First-principles data

Within r2SCAN+rVV10, triclinic C10H7F2MnO2 (space group P-1) is found to have a me* at 9° from [11−1] of 1.4 mₑ, a me* at 13° from [1−10] of 9.9 mₑ and a me* at 14° from [111] of 22 mₑ. Within r2SCAN+rVV10, monoclinic Rb3LiTh2S6 (space group C2/m) is found to have a me* at 17° from [10−1] of 0.82 mₑ, a me* at 11° from [101] of 0.94 mₑ and an electron effective mass along the b axis of 0.95 mₑ. monoclinic C11H12F2O4 (space group C2) was studied in r2SCAN+rVV10, where its electron effective mass along the b axis equals 2.1 mₑ and its a-axis electron effective mass equals 3.7 mₑ. Within r2SCAN+rVV10, monoclinic SrSn3S4 (space group Pm) is found to have an electron effective mass along the b axis of 0.26 mₑ, a me* at 8° from [101] of 0.28 mₑ and a me* at 10° from [10−1] of 0.57 mₑ. Within r2SCAN+rVV10, tetragonal Cs4GaCl5 (space group I4) is found to have an in-plane electron effective mass m*ab of 11 mₑ and a conduction-band effective mass along c of 0.35 mₑ. Within r²SCAN, orthorhombic bismuth scandate (BiScO3) (space group Pnma) is found to have an electron effective mass along the b axis of 0.38 mₑ, a conduction-band effective mass along c of 0.66 mₑ and an a-axis electron effective mass of 0.77 mₑ. Within r²SCAN, LaTaN2S (space group P4mm) is found to have an in-plane electron effective mass m*ab of 1.4 mₑ and a conduction-band effective mass along c of 0.21 mₑ. Within r2SCAN+rVV10, C4H22Cl3O10Pr (space group P-1) is found to have a conduction-band effective mass 22° off the bc-plane normal of 0.58 mₑ, a me* at 14° from [1−11] of 0.71 mₑ and a me* at 9° from [111] of 0.77 mₑ. Within r2SCAN+rVV10, rhombohedral LaH2Br (space group R-3m) is found to have an in-plane electron effective mass m*ab of 1.8 mₑ and a conduction-band effective mass along c of 16 mₑ. monoclinic Al2Si2O5(OH)4 (space group Cc) was studied in r2SCAN+rVV10, where its me* at 32° from [10−1] equals 0.50 mₑ and its electron effective mass perpendicular to that direction equals 0.49 mₑ. Within r2SCAN+rVV10, orthorhombic Sr3SiH2 (space group Cmcm) is found to have a conduction-band effective mass along c of 0.13 mₑ, an a-axis electron effective mass of 0.62 mₑ and an electron effective mass along the b axis of 0.66 mₑ. AsO2 (space group P21/m) was studied in r2SCAN+rVV10, where its electron effective mass along the b axis equals 0.35 mₑ, its me* at 3° from [10−1] equals 1.7 mₑ and its me* at 5° from [101] equals 2.3 mₑ. orthorhombic Sr2MnN3 (space group Cmce) was studied in r²SCAN, where its electron effective mass along the b axis equals 1.6 mₑ, its conduction-band effective mass along c equals 1.8 mₑ and its a-axis electron effective mass equals 2.0 mₑ. Within r2SCAN+rVV10, monoclinic C7H16ClNO4 (space group P21) is found to have an a-axis electron effective mass of 0.90 mₑ, an electron effective mass along the b axis of 1.7 mₑ and an out-of-plane (⊥ ab) electron effective mass m* of 31 mₑ. C7H8ClN3O4S2 (space group P21) was studied in r2SCAN+rVV10, where its electron effective mass along the b axis equals 7.1 mₑ and its electron effective mass along a direction 13° from [001] equals 25 mₑ. monoclinic Tl2DyBiS4 (space group P2/m) was studied in r2SCAN+rVV10, where its me* at 2° from [101] equals 0.18 mₑ, its electron effective mass along the b axis equals 0.21 mₑ and its me* at 8° from [10−1] equals 0.80 mₑ. triclinic silver(I) dichromate (Ag2Cr2O7) (space group P-1) was studied in r²SCAN, where its me* at 42° from b equals 3.9 mₑ, its electron effective mass along a direction 11° from [001] equals 4.7 mₑ and its conduction-band effective mass 42° off the bc-plane normal equals 8.9 mₑ. monoclinic C8H18N2NiO6 (space group P21) was studied in r2SCAN+rVV10, where its a-axis electron effective mass equals 18 mₑ and its electron effective mass along the b axis equals 37 mₑ. Within r2SCAN+rVV10, orthorhombic NaAgC5O5·2H2O (space group Pbcm) is found to have an a-axis electron effective mass of 2.1 mₑ and an electron effective mass along the b axis of 2.8 mₑ. rhombohedral MnIn3O6 (space group R-3) was studied in r2SCAN+U, where its in-plane electron effective mass m*ab equals 0.43 mₑ and its conduction-band effective mass along c equals 0.45 mₑ. Within r2SCAN+U, trigonal AcFeTcO6 (space group P312) is found to have an in-plane electron effective mass m*ab of 3.3 mₑ and a conduction-band effective mass along c of 29 mₑ. Within r2SCAN+U, NiHfTeO6 (space group P-31c) is found to have an in-plane electron effective mass m*ab of 0.45 mₑ and a conduction-band effective mass along c of 0.71 mₑ. Within r2SCAN+rVV10, rhombohedral Na2ScInBr6 (space group R3) is found to have an in-plane electron effective mass m*ab of 4.3 mₑ and a conduction-band effective mass along c of 3.4 mₑ. Within r²SCAN, NaLiTa2S4 (space group P-3m1) is found to have an in-plane electron effective mass m*ab of 0.70 mₑ and a conduction-band effective mass along c of 0.42 mₑ.